Computed values

The etch step F2(g) → F (on a further Si and a further Si) + F (on its neighbour Si), with the surface's Si-Si parted (the first reaction of F2 near the Ge-Si dimer bond of (*Si)2(*SiF)GeF; Ge in place of the reacting Si atom) on mono-F-terminated Si(100)-(2×1) (one F bonded to each dimer atom) (in-plane supercell area: 1.18 nm2) was studied in RPBE//r²SCAN+rVV10 (remark: not checked against measurements), where its adsorption energy before reaction (negative if bound) equals 0.25 eV and its reaction energy (from the separated reactants to the product) equals -4.88 eV. The reaction O-H* + HfCl4 → O-HfCl3* + HCl (first ligand exchange) on dried amorphous SiO2, with strained, exposed Si and 1.4 free OH per nm² (1.45 nm² cell) was studied in ωB97M-V//r²SCAN+rVV10 (remark: not checked against measurements; one patch of a glass that a learned potential made), where its adsorption energy before reaction (negative if bound) equals -1.31 eV, its reaction energy (from the separated reactants to the separated products) equals -0.41 eV, its reaction energy (from the separated reactants to the adsorbed products, before desorption) equals -0.84 eV and its desorption energy of the gaseous product equals 0.43 eV. Within HSE06-D3(BJ)//r²SCAN+rVV10, the reaction Ga(C2H5)3(g) → Ga(C2H5)2* + C2H5* (dissociative adsorption; Ga(C2H5)2 goes to the N atom and C2H5 to the Al atom) at two bonded surface atoms (bare Al and bare N) on clean (10-10) surface of AlN (1.23 nm² simulation cell) (remark: not checked against measurements) is found to have an adsorption energy before reaction (negative if bound) of -2.91 eV and a reaction energy (from the separated reactants to the product) of -3.20 eV. The reaction SnH4(g) → SnH3* + H* (dissociative adsorption) at the two atoms of one dimer (bare Ge and bare Ge) on otherwise H-saturated Si(001)(2×1) (2.36 nm² simulation cell) was studied in rev-vdW-DF2//r²SCAN+rVV10 (remark: not checked against measurements), where its adsorption energy before reaction (negative if bound) equals -0.43 eV and its reaction energy (from the separated reactants to the product) equals -1.87 eV. Within ωB97M-V//r²SCAN+rVV10, the etch step CH3Cl(g) → CH3 (on 1 O) + Cl (on 2 Hf) (CH3Cl breaking its C-Cl bond) on clean (001) facet of m-HfO2 (in-plane supercell area: 1.06 nm2) (remark: not checked against measurements; the surface is metastable, as it has a lower form) is found to have an adsorption energy before reaction (negative if bound) of -0.92 eV and a reaction energy (from the separated reactants to the product) of -2.14 eV.